Computed values

| crystal | space group | system | theory | result |
|---|---|---|---|---|
| BaIrTe | P-6m2 | - | LDA (VWN) | density of states N(E) averaged over approximately E_F ± 0.2 eV 0.886 states/eV per atom; ħω_p (directional average) 3.846 eV; ab-plane unscreened plasma frequency 4.625 eV; Drude plasma frequency for light polarized along c 1.271 eV; ρ_0λ averaged over transport directions 16.82 10⁻¹⁶ Ω m²; basal-plane resistivity scaling figure of merit (ρ_0λ) 12.24 10⁻¹⁶ Ω m² |
| Mg2PtPd | P4/mmm | - | DFT-PBEsol | density of states N(E) averaged over approximately E_F ± 0.2 eV 0.218 states/eV per atom; mean Fermi velocity ⟨v_F⟩ 11.11 10⁵ m/s; shear modulus (VRH average) 53.46 GPa; Young's modulus (Voigt–Reuss–Hill average) 139.9 GPa; stiffness matrix element C11 195.7 GPa; stiffness matrix element C12 67.95 GPa |
| Nd2PtCu | Amm2 | - | DFT-PBEsol | density of states N(E) averaged over approximately E_F ± 0.2 eV 6.543 states/eV per atom; mean Fermi velocity ⟨v_F⟩ 0.509 10⁵ m/s; DOS spin polarization near E_F 89.69 %; highest spin magnetic moment among all atomic sites 3.206 μB |
| TaRuIrCo | Pmmm | - | BLYP | density of states N(E) averaged over approximately E_F ± 0.2 eV 0.880 states/eV per atom; mean Fermi velocity ⟨v_F⟩ 3.993 10⁵ m/s |
| LaPd | Cmcm | - | AM05 | density of states N(E) averaged over approximately E_F ± 0.2 eV 0.753 states/eV per atom; mean Fermi velocity ⟨v_F⟩ 4.911 10⁵ m/s |
| MoPt2Se4Te2 | P-3m1 | - | DFT-PBEsol | density of states N(E) averaged over approximately E_F ± 0.2 eV 0.494 states/eV per atom; highest spin magnetic moment among all atomic sites 0.000 μB |
| TaWRu4Rh2 | P4/mmm | - | DFT-r2SCAN | density of states N(E) averaged over approximately E_F ± 0.2 eV 0.798 states/eV per atom |
| HfTiCN | P-6m2 | - | DFT-PBEsol | density of states N(E) averaged over approximately E_F ± 0.2 eV 0.319 states/eV per atom; shear modulus (VRH average) 119.3 GPa; Young's modulus (Voigt–Reuss–Hill average) 310.3 GPa; stiffness matrix element C11 495.3 GPa; stiffness matrix element C12 154.2 GPa; stiffness matrix element C13 124.2 GPa |
| HfCdNAs | R-3m | - | DFT-PBEsol | density of states N(E) averaged over approximately E_F ± 0.2 eV 0.391 states/eV per atom |
| BaMgIn3 | I-4m2 | - | rSCAN | density of states N(E) averaged over approximately E_F ± 0.2 eV 0.310 states/eV per atom |
| Hf2CN | Pmmn | - | DFT-HSE06 | density of states N(E) averaged over approximately E_F ± 0.2 eV 0.148 states/eV per atom |
| BaLaZr2O5 | P4/mmm | fixed BaLaTi2O5 cell | DFT-r2SCAN | density of states N(E) averaged over approximately E_F ± 0.2 eV 0.158 states/eV per atom |